DFT results

formula  symmetry  case  method  remark  result
β-silicon nitride  -  Ag in an interstitial position, net magnetization 0 μB (q = +1), 1 μB (q = 0)  HSE06  such values missed their lab check  free-to-bound emission linewidth at 0 K (hole capture in charge state 0) 0.61 eV
clean α-Al₂O₃(0001) slab  -  surface Al atom (bonded to 3 O, and to F of the adsorbate; 0.2 Å above the adsorbate-free surface's top heavy atom) beside reacted SiMe3F (split into C2H6FSi (on Al and O) and CH3 (on Al)), adsorbed at an areal density of 0.73/nm²  r²SCAN ΔSCF on r²SCAN+rVV10 geometries  its lab check passed, but had no case like this; other products may be lower  Al 2p3/2 core-level shift with respect to the substrate line 0.28 eV; Al 2p3/2 XPS shift due to initial-state effects, measured from the substrate's own peak -0.20 eV; Al 2p3/2 final-state shift vs. the substrate line 0.48 eV
bare amorphous InGaZnO₄ substrate  -  N atom (bonded to 2 C and Ta, and to Zn of the surface) of intact adsorbed Ta(NMe2)5, adsorbed at an areal density of 0.86/nm²  PBEsol ΔSCF on r²SCAN+rVV10 geometries  its lab check passed, but had no case like this; one small patch, and a learned potential made the glass; partly dissociated, with a bond stretched by over 18%; at best metastable, as a reacted form is lower; a bond of the surface opens  N 1s BE (vs. E_vac of the adsorbate-free surface, one-point calibration to experiment) 403.82 eV
rhombohedral lithium niobate  R3c  LiNbO₃-type phase, stretched in the [101̄1̄] direction under uniaxial stress conditions  r2SCAN  not checked against measurements  critical engineering strain ε_c at peak tensile stress 8.8 %